DFT results

Sr2Sb2O2S3 (C2/m) was studied in r²SCAN, where its formation energy equals -1.71 eV per atom. sodium niobium selenide (NaNbSe2) (P63/mmc) was studied in HSE06+SOC, where its undoped conductivity over relaxation time (a, 600 K) equals 0.00074 ×10¹⁸ per Ω m s, its undoped conductivity over relaxation time (a, 900 K) equals 0.035 ×10¹⁸ per Ω m s, its undoped conductivity over relaxation time (c, 600 K) equals 0.00094 ×10¹⁸ per Ω m s and its undoped conductivity over relaxation time (c, 900 K) equals 0.039 ×10¹⁸ per Ω m s.